Computed values

formula & symmetry & method & net magnetic moment μ [μ_B/atom] \\
\hline
SrPdAg4 & Cmmm & r²SCAN & 0.00 \\
CaNa$_{2}$O$_{4}$Si & #82 & r²SCAN & 0.00 \\
NbSiTi$_{2}$ & #82 & GGA-PBEsol & 0.00 \\
AlReZr$_{2}$ & #216 & r²SCAN & 0.00 \\
LiThCuAs2 & P3m1 & r²SCAN & 0.00 \\
H$_{3}$MgNa & #167 & r²SCAN & 0.00 \\
Bi$_{2}$F$_{3}$H$_{3}$O$_{3}$ & #174 & r²SCAN & 0.00 \\
CaBiI & P4/nmm & optB86b-vdW & 0.00 \\